{"compound": "β-Ga2O3", "space_group": "C2/m", "system": "Ca on Ga's site next to N on O's site, charge +3, spin 1/2, on the O site with 3 Ga at a mean 1.91 Å and the Ga site with 6 O at a mean 2.00 Å, about C1 symmetry, nucleus: Ga with 4 O at 1.78 to 2.02 Å, 2.76 Å from the atom with the most spin", "method": "DD-PBE0 on HSE06 geometries", "quadrupole coupling eQVzz/h of ⁶⁹Ga [MHz]": 60.6, "net spin on the atom (in its Voronoi cell) [electrons]": 0.009}
{"compound": "HfZrO4", "space_group": "Pc", "system": "Ga on Hf's site next to Y on Zr's site, polar orthorhombic phase, Hf and Zr in alternate (001) planes, charge -1, spin 1/2, about C1 symmetry, nucleus: Ga with 6 O at 1.98 to 2.06 Å, part of the defect, 2.0 Å from the atom with the most spin", "method": "HSE06", "remark": "this charge is never the stable one", "quadrupole coupling eQVzz/h of ⁶⁹Ga [MHz]": 12.0, "field-gradient asymmetry η": 0.53, "net spin on the atom (in its Voronoi cell) [electrons]": -0.009, "net s spin on the atom (in its PAW sphere) [electrons]": -0.005, "net p spin on the atom (in its PAW sphere) [electrons]": -0.007}
{"compound": "wurtzite GaN", "space_group": "P63mc", "system": "In on Ga's site next to interstitial F, charge 0, spin 1/2, about C1 symmetry, nucleus: Ga with 4 N at 1.90 to 1.93 Å, 1.9 Å from the atom with the most spin", "method": "PBEsol on HSE06 geometries", "remark": "this charge is never the stable one; the sign means little, as η is near 1", "quadrupole coupling eQVzz/h of ⁶⁹Ga [MHz]": 14.5}